Calculated properties

indium gallium zinc oxide (P2/m, No. 10), Al(Ga)–N(O) center, ordered alloy by PBE0 (remark: Al_Ga–N_O(+5) may not be converged; N_O(+5) may not be converged) → binding energy (positive if they attract) (Al_Ga(0) + N_O(+5) → Al_Ga–N_O(+5)) -0.06 eV
Y2In (P63/mmc), (0001) surface, ending in Y over Y2In2 by r2SCAN meta-GGA → outer atoms move out from slab middle (Y) -0.05 Å
ZrCoBi (F-43m, No. 216), C(Bi) by r2SCAN with HSE06 band edges → unpaired electrons (charge +3) 0.00, unpaired electrons (charge +1) 0.00, unpaired electrons (charge 0) 1, unpaired electrons (charge -1) 0.00
monoclinic zirconium oxide (P21/c, No. 14), Ge(Zr)–N(O) center by PBE0 (remark: the host may rearrange around N_O(+3)) → binding energy (positive if they attract) (Ge_Zr(0) + N_O(+3) → Ge_Zr–N_O(+3)) 2.26 eV
AgHfO(PO4) (C2/c, No. 15), (110) surface, outermost layer Ag (out of AgP), subsurface O, P (out of AgP) and O by r2SCAN meta-GGA → empty surface states below conduction bottom 0.13 eV, tensile surface stress averaged over directions 2.3 N/m
cadmium(II) telluride, Va(Cd) by HSE06 hybrid DFT (remark: shallow levels aren't counted) → highest stable charge 0 e, lowest stable charge -2 e
Ge3SeS2 (P21/m, No. 11), vanadium substituting for Ge, 2e (0.26, 0.25, 0.49) by HSE06 hybrid DFT → transition level above valence band (0/-2) 0.84 eV, transition level below conduction band (0/-2) 0.06 eV
MgCdTe2(11-20) (P3m1, No. 156), outermost layer MgCdTe2, subsurface MgCdTe2, from the bulk band edges by HSE06 hybrid DFT → ionization energy 6.0 eV
Ca4FeN4 (Ibca), (011) surface, ending in N over half a plane of N, Ca, Fe, Ca, Ca, 2 N, 2 Ca and N, from the bulk band edges by r2SCAN meta-GGA → ionization energy 3.4 eV
ScTi9N9 (P-1), (010) surface, ending in Ti over TiN and, on the other side, ending in TiN over TiN, TiN, TiN and ScN by r2SCAN meta-GGA → mean surface energy 2.86 J/m², mean tensile surface stress averaged over directions 0.3 N/m
cubic dirubidium selenide(331), outermost layer Rb, subsurface Se by r2SCAN+rVV10 → surface energy 0.3 J/m2
gallium(III) nitride, Ag(i), in the growth limit that most favours this defect by r2SCAN with HSE06 band edges (remark: further charges may be stable) → formation energy with Fermi level in mid gap 6.80 eV
Li4Ba3Bi4(011) (Immm, No. 71), outermost layer LiBa, subsurface Bi by r2SCAN+rVV10 → work function 3.5 eV
MoAl5(10-11) (P321, No. 150), outermost layer 3 Al (out of 7 Al), subsurface 2 Al by r2SCAN meta-GGA → work function 4.1 eV
RbH2SeI (Pmma) by r2SCAN+rVV10 → exfoliation energy 13.0 meV/Å², exfoliation energy 69 meV/atom, layer ionisation energy 5.47 eV, layer electron affinity 1.28 eV
hafnium zirconate (Cmmm, No. 65), Cr(Zr) by r2SCAN with HSE06 band edges → unpaired electrons (charge +2) 0.00, unpaired electrons (charge +1) 1, unpaired electrons (charge 0) 2, unpaired electrons (charge -1) 3, unpaired electrons (charge -2) 4
Sc6Ru7Al16 (Fm-3m), (100) surface, ending in 4 Al over 4 Al and Sc by r2SCAN meta-GGA → work function 3.8 eV
FeSi-type RuGe, Va(Ru) by HSE06 hybrid DFT → transition level above valence band (0/-1) 0.00 eV, transition level below conduction band (0/-1) 0.61 eV, transition level above valence band (-1/-2) 0.03 eV, transition level below conduction band (-1/-2) 0.58 eV
θ-dinickel silicide(10-10), outermost layer a half-occupied layer of Ni, subsurface NiSi by r2SCAN meta-GGA → surface energy 2.2 J/m2
SrPdF4(100) (I4/mcm, No. 140), outermost layer 2 F, subsurface SrPd by r2SCAN meta-GGA → surface energy 0.5 J/m2
elemental silicon, migration of the Zr interstitial, 1+ charge state, unpaired electrons: 3 by RPA+ on HSE06's orbitals (remark: If the spin changes on the way, to 1 unpaired electrons, the barrier in r2SCAN could be as low as 2.15 eV; If the spin changes on the way, to 1 unpaired electrons, the barrier in HSE06 could be as low as 2.20 eV; HSE06's own value at that k-point differs by 0.31 eV from that with the cell's usual sampling, so the defect's levels disperse or its state differs; The program warned of gap_may_close) → migration barrier (in all three dimensions) 2.66 eV
AsP5 (Cm, No. 8), Se(P), 2a site (0.26, 0, 0.14), most favorable growth conditions for the defect by r2SCAN+rVV10 with HSE06 band edges → formation energy with Fermi level at valence band top (charge +1) 0.81 eV, formation energy with Fermi level at valence band top (charge 0) 1.01 eV, formation energy with Fermi level at valence band top (charge -1) 1.51 eV
K4(H6TeO6)(P4O12)·2H2O(11-2) (C2/c, No. 15), outermost layer H (out of H2O3), subsurface O (out of K2HO2), O, H, K2HO (out of K2HO2), KO2P, HO3 (out of H2O3) and P, from the bulk band edges by r2SCAN meta-GGA → electron affinity 2.2 eV
indium antimonate (P21/c, No. 14), In(Sb), in the growth limit that most favours this defect by r2SCAN with HSE06 band edges (remark: further charges may be stable) → formation energy with Fermi level at valence band top (charge 0) 4.90 eV, formation energy with Fermi level at valence band top (charge -1) 4.98 eV, formation energy with Fermi level at valence band top (charge -2) 6.62 eV
Li3BN2 (P21/c), Co on Li's site, site 4e at 0.24 0.21 0.31, in the growth that favours it most by r2SCAN with HSE06 band edges → formation energy with Fermi level in mid gap 2.05 eV
Mn5Si3-type pentatitanium trisilicide, Ta as a dilute alloying solute by r2SCAN meta-GGA (remark: it replaces Ti; with a chemical potential of -0.71 eV for the replaced atom) → heat of solution from its element -0.43 eV
MnPtCl6 (C2, No. 5) by r2SCAN+U+rVV10 → energy above hull 0.0 meV/atom, density 4.03 g/cm³, formation energy with spin-orbit coupling -1.017 eV/atom
bismuth oxysulphide (Pnnm, No. 58), Va(Bi) migration, ion charge: 3, path: the easiest by r2SCAN on a learned potential's paths → migration barrier 2.08 eV
Heusler ScPd2Sn (Fm-3m), (110) surface, ending in ScPd2Sn over ScPd2Sn by r2SCAN meta-GGA → surface energy 1.2 J/m2
γ-tellurium(IV) oxide(011), outermost layer Te, subsurface 2 O, from the bulk band edges by r2SCAN meta-GGA → ionization energy 6.5 eV
SrBe3O4 (P-62c, No. 190), C(O), Wyckoff 2d, x = 2/3, y = 1/3, z = 0.25, chemical potentials most favourable to this defect by r2SCAN with HSE06 band edges (remark: further charges may be stable) → formation energy with Fermi level at valence band top (charge +4) -3.26 eV, formation energy with Fermi level at valence band top (charge +3) -2.27 eV, formation energy with Fermi level at valence band top (charge +2) -0.62 eV, formation energy with Fermi level at valence band top (charge +1) 1.27 eV, formation energy with Fermi level at valence band top (charge 0) 3.40 eV, formation energy with Fermi level at valence band top (charge -1) 7.33 eV
NiMn4O8(31-2) (C2/m, No. 12), outermost layer O, subsurface O and Mn by r2SCAN+U → outer atoms move out from slab middle (O) -0.10 Å